First-principles data

## InB4N5 [R3m]
HSE06 hybrid DFT results
calculated band gap: 0.0 eV

## SiGe [P3m1], +2% biaxial strain in the (10-10) plane
rVV10 results
volume: 23 Å³ per atom